Simulation summary

Crystal  Space group  Case  Method  Remark  Result
IrSn4  P4/nbm  (100) slab, 6.3 Å thick film  TASK  -  electron work function 3.92 eV
Sc3Ga  Pm-3m  -  PET-OMat-S (machine-learned potential)  -  ΔEf -0.31 eV per atom
Zr2ZnC  Cmcm  -  AM05  -  DOS within ~0.2 eV of EF 0.468 states/eV per atom
SrTeF6  C2/m  (100) slab, 8.9 Å thick film  PBEsol+D3(BJ)  -  electron affinity 2.42 eV
GeSi9C2  Pmm2  substitutional Pb impurity at the Si site (Pb_{Si}) (site 2 of 9), sublattice concentration 1/36  GGA-PBEsol  -  substitution energy 2.02 eV
Hf2Co12Si7  P-6  -  PBEsol+DMFT  -  largest screened d-shell local moment in the paramagnetic phase 0.198 Bohr magnetons; largest equal-time local magnetic moment of any d shell 1.443 Bohr magnetons
GaN  P42/mnm  neutral Ga vacancy, 32-atom cell, Ga-rich  HSE  doubtful: it includes the strain energy of another functional's geometry  defect formation energy 7.76 eV
RbMg4Sb3  R-3m  neutral Mg vacancy (3-fold site), 32-atom cell, from the pure elements  rSCAN  doubtful: it includes the strain energy of another functional's geometry  defect formation energy 2.59 eV
Ta5Nb4Pt  -  (110) film, about 9 Å thick ({110} on the underlying cubic axes)  HSE  -  calculated VBM–CBM gap 0.00 eV
CoPd2GeSb7  P1  -  r²SCAN  -  atomic volume 22.9 A^3/atom
In5GaP2Sb4  P1  Sn substituting for In (site 3 of 5), 1 in 10  r²SCAN  -  substitution energy 0.91 eV
tetradymite-type Bi2Se2Te  -  substitutional Ag impurity at the Bi site (Ag_{Bi}), sublattice concentration 1/14  PET-OMat-S+D3(BJ) (machine-learned potential)  -  substitution energy 1.29 eV